We ran r2SCAN on an O atom (bonded to 1 In, 2 Ga and 1 Zn; 2.93 Å from the defect) at an O vacancy holding one H (charge -1; as H on metal; the missing O was bonded to 3 In; nearest metals In at 1.9 Å, In at 1.9 Å, In at 2.0 Å, Zn at 2.9 Å and Ga at 3.5 Å) in amorphous InGaZnO4 (cooled at 3 K/ps) (remark: such values missed their lab check; a learned potential made the glass; metals trap two of the electrons, and in HSE06 such forms are almost never as stable as charge +1; includes a lasting rearrangement of the glass) and found that its ¹⁷O QCC (C_Q) is 3.39 MHz and its η_Q is 0.78. When an O atom (bonded to 1 In and 3 Zn; 3.35 Å from the defect) at interstitial H (charge +1; as a hydroxyl; nearest metals Zn at 2.3 Å, Zn at 2.5 Å, In at 2.7 Å, Zn at 2.7 Å and In at 2.9 Å) in amorphous ternary oxide containing indium and zinc in a mole ratio of 1 to 1 is calculated with r2SCAN (remark: not checked against measurements; a learned potential made the glass; includes a lasting rearrangement of the glass; without the cell's charged background, about 0.2 eV higher per unit of positive charge; with the core hole its sign may differ), the O 1s binding energy shift in the initial-state approximation, relative to the O mean in the pristine film is 0.05 eV and the initial-state O 1s core-level binding energy shift relative to the same atom in the defect-free structure is 0.08 eV. When the etch step (*Si)2SiCl2 + Cl(g) → (*Si)SiCl3 + *Si• (Cl• breaking the Si-Si back bond; once the site has reacted with 1 Cl2) on Cl-terminated Si(100)-(2×1), one Cl per dimer atom (cell area 1.18 nm²) is calculated with r²SCAN+rVV10 (remark: includes the strain of a crowded layer; the saddle may be that of another motion), the zero-point correction to the activation barrier from the adsorbed state is 0.01 eV. We ran HSE06 on r²SCAN geometries on an O atom (bonded to 4 In; 2.64 Å from the defect) at an O vacancy holding two H (charge 0; as two H on metals; the missing O was bonded to 2 In and 1 Zn; nearest metals In at 2.0 Å, Zn at 2.3 Å, In at 2.4 Å, Ga at 2.8 Å and Ga at 3.4 Å) in amorphous In-Ga-Zn oxide (In:Ga:Zn = 3:2:1) (remark: such values missed their lab check; a learned potential made the glass) and found that its ¹⁷O QCC (C_Q) is 3.04 MHz. When the SiI/MoSi2(112) adsorption system (tetragonal phase, Si-terminated, 7.3 Si/nm² preadsorbed) (A = 1.24 nm²) is calculated with RPBE//rev-vdW-DF2 (remark: the same calculation in rev-vdW-DF2 missed its lab check on clean surfaces; the surface itself rearranges; the layer rearranges into a lower form than its reference; an adsorbed state may be short-lived; the search may have missed a lower arrangement of the layer), the formation energy taking SiH4(g), HI(g) and H2(g) as reference states is -0.28 eV and the weakening of adsorption relative to the clean surface (positive if weaker) is 0.41 eV. When the reaction RuO4 → RuO3* + O* on clean Pt(111) (supercell area of 1.07 nm²) is calculated with RPBE//r²SCAN+rVV10 (remark: not checked against measurements; its electronic state is in doubt), the final-state energy with products adsorbed, relative to reactants at infinite separation is -0.08 eV. When the gas-phase reaction VF4 + H2O → VF3(OH) + HF is calculated with transition-state theory on ωB97M-V//PBE0-D3(BJ) (remark: not checked against measurements; the saddle lies below the separated products; the barrier from the reactants' complex may be much higher), the log10 of the pseudo-first-order rate constant in s⁻¹ at 100 Pa of co-reactant and 200 °C is -0.2, the log10 of the pseudo-first-order rate constant in s⁻¹ at 100 Pa of co-reactant and 300 °C is 0.3 and the log10 of the pseudo-first-order rate constant in s⁻¹ at 100 Pa of co-reactant and 400 °C is 0.7. We ran r²SCAN + Boltzmann transport on one carbon atom per cell adsorbed on CsCl-type RhAl(110) (slab supercell with a 100 Å² surface area per side) (remark: this method missed its lab check on pure metals; a wider cell would probably scatter more) and found that its diffuse scattering fraction 1 - p (0 for specular scattering) is 0.425, its (ρ_film − ρ_0)·t/2 for a thick film with two identical surfaces, averaged over current directions is 12.03 μΩ cm nm, its dρ/d(1/t) per surface in the thick-film limit, J ∥ [001] is 13.21 μΩ cm nm, its dρ/d(1/t) per surface in the thick-film limit, J ∥ [1-10] is 10.93 μΩ cm nm, its σ_d (diffuse scattering, per defect) is 32.4 Å² and its surface-defect resistivity increase times thickness, referred to the clean surface, per 1 nm⁻² of defects is 9.17 μΩ cm nm. We ran HSE06 on V_O near the a-HfO2/a-InGaZnO4 interface (4.1 Å from interface 2 in a-InGaZnO4, coordinated by 1 Ga and 3 In) (remark: one site in one model; one charge is only metastable; the glass itself may hold the carrier; the defect moves or rebonds away from this site; a nearby site is lower; a lower state of another sort isn't counted; a lower structure may be missing; this method missed its lab check; includes rebonding) and found that its total mass-weighted displacement, +2/0 is 15.3 amu^½ Å. We ran r²SCAN+rVV10 on the reaction HfH2* + 2 F* → Hf vacancy + HfH2F2(g) at a top Hf atom (originally bonded to 5 F and 1 O) on amorphous HfO2 with 6.7 F per nm² (1.19 nm² cell) (remark: not checked against measurements; one patch of a glass that a learned potential made; the surface is metastable, as it has a lower form) and found that its desorption energy (E_des) of the etch product is 4.56 eV. When a Ru atom occupying a vanadium lattice site in vanadium nitride VN (P-6m2) (chemical potentials bounded by the elemental phases or spontaneous vacancy formation, competing compounds not considered) is calculated with PBEsol on r²SCAN geometries (remark: not checked against measurements), the dissolution energy of Ru from bulk Ru (V-rich) is 3.45 eV and the dissolution energy of Ru from bulk Ru (N-rich) is 0.69 eV. When the acid dissociation [Mn(HO2)(H2O)5]²⁺ ⇌ [Mn(O2)(H2O)4]⁺ + H2O + H⁺ in water (ligand, in any protonation state: peroxide) is calculated with r²SCAN-D4/SMD//B3LYP-D4 with no outer waters and a literature proton hydration energy (remark: the same calculation in ωB97M-V/SMD missed its lab check; the method's mean absolute error on like measurements is 4.0 log units; spin-contaminated), the acid dissociation constant (pKa) at 25 °C is -3.0. When the reaction Al(CH3CH(CH2)CH3)3* → Al(CH3CH(CH2)CH3)2* + CH3CH(CH2)CH3* on Al-terminated θ-CuAl2(001) precovered with 1.6 CH3CH(CH2)CH3 per nm² (A = 1.83 nm²) is calculated with RPBE//rev-vdW-DF2 (remark: counts from the reactant's rearranged layer; the top may be too high, as its layer is in a higher form than the reactant's; no saddle, as the path falls straight to the products), the maximum energy along the proposed reaction path, relative to the gas-phase reactant is 0.99 eV. We ran r²SCAN+rVV10 on the reaction O-H* + Hf(NMe2)4 → O-Hf(NMe2)3* + HNMe2 (Hf(NMe2)4 = tetrakis(dimethylamido)hafnium) at a full inhibitor layer of bis(dimethylamino)dimethylsilane (bound by SiMe2(NMe2)2 + H* → SiC4H12N* + C2H7N; 2.0 per nm²), less one molecule per cell, on beta-Si3N4 (0001) with 6.0 OH and 6.0 NH groups per nm² (supercell area of 1.50 nm²) (remark: an unconfirmed saddle; the slab has a lower form) and found that its Bader partial charge on the reacting O atom in the transition-state structure is -1.53 e, its Bader partial charge on the reacting H atom in the transition-state structure is 0.59 e, its Bader partial charge on the reacting Hf atom in the transition-state structure is 2.39 e and its Bader partial charge on the reacting N atom in the transition-state structure is -1.24 e. We ran r2SCAN on a S atom occupying an O lattice site in c-In2O3 (net charge +2 e) (remark: such values missed their lab check, which had only other elements) and found that its initial-state shift in In 3d core-electron binding energy (ΔCEBE) from its perfect-crystal value, for a single atom 3.5 Å from the defect center is 0.62 eV and its initial-state shift in In 3d core-electron binding energy (ΔCEBE) from its perfect-crystal value, for a single atom 4.2 Å from the defect center is 0.93 eV. When an adlayer of atomic C on Si/Ti-terminated C54-TiSi2(131) (axes a < b < c) (1.11 nm² cell) is calculated with rev-vdW-DF2 (remark: not checked against measurements; the surface itself rearranges; lies above a mixture of thinner and denser layers in rev-vdW-DF2; may be far too high, as forms that rebuild the surface were set aside), the average formation energy per adsorbate at a coverage of 9.0 nm⁻², relative to gas-phase CH4 and H2 is 1.96 eV.